When Ru3Pt (space group Pm-3m) (on the lattice of Fe3Pt) is calculated with PBEsol (remark: without LO-TO splitting), the highest Γ-point phonon frequency is 262 cm-1.
We ran r2SCAN on NiAu2CuSn2 (space group Immm) (at 8 GPa) (remark: without LO-TO splitting) and found that its highest Γ-point phonon frequency is 212 cm-1.
We ran HSE06 on PtNiGeSi (space group Pmc21) and found that its calculated bandgap energy is 0.00 eV.
We ran PBEsol on SnCd2Zn3Te6 (space group P3m1) and found that its ΔHf is -0.29 eV per atom.
We ran LAK on Ca6Se3O2 (space group C2/m) (+1% biaxial strain in the (001) plane, other dimensions held) and found that its calculated smallest direct gap is 0.904 eV.
When Bi2InSe4Cl (space group C2/m) is calculated with PBEsol, the bulk modulus B is 42 GPa.
When Ti8Mo2NiPt (space group I4/mmm) (-1.5% biaxial strain in the (100) plane) is calculated with PBEsol (remark: without LO-TO splitting), the highest Γ-point phonon frequency is 302 cm-1.
When Ba3As2O8 (space group R-3m) is calculated with r2SCAN, the εs is 18.5.
When MnInAl (space group P42/mmc) is calculated with r2SCAN (remark: not the ground state; doubtful), the lowest ω_opt(Γ) (< 0 if imaginary) is 48.18 cm-1.
When TiV2Au (space group F-43m) (on the lattice of TiV2Ir) is calculated with r2SCAN, the D(E) averaged from about 0.2 eV below to about 0.2 eV above EF is 1.142 states/eV per atom, the average vF is 2.354 10⁵ m/s, the direction-averaged ωp is 3.832 eV and the ρ0λ averaged over transport directions is 8.842 10⁻¹⁶ Ω m².
We ran HSE06 on Li4HF3 (space group Pm-3m) and found that its bulk modulus B is 63 GPa.
When SrLaPt2As2 (space group P-3m1) is calculated with SCAN (remark: doubtful: it includes the strain energy of another functional's geometry), the ΔHf is -1.40 eV per atom.
When Pb3ZnSTe2Se (space group Pm) (+2.4% uniaxial strain along [001]) is calculated with HSE06, the a-axis lattice constant is 7.501 angstrom, the unit-cell parameter b is 4.356 angstrom, the lattice constant c is 7.936 angstrom, the density is 6.883 g/cm3, the average nearest-neighbor distance ⟨dNN⟩ is 2.710 angstrom and the minimum first-shell coordination distance d_min of S is 2.774 angstrom.
When Ti4PtCu (space group P4/mmm) (on the lattice of Ti4PtAg) is calculated with PBEsol, the lowest ω_opt(Γ) (< 0 if imaginary) is 78.18 cm-1.
When MgHgS2 (space group R3m) is calculated with r2SCAN (remark: without LO-TO splitting), the highest Γ-point phonon frequency is 332 cm-1.
We ran PET-OMat-S (machine-learned potential) on Tl2PdCl3Br (space group Amm2) and found that its V/N is 33.7 A^3/atom.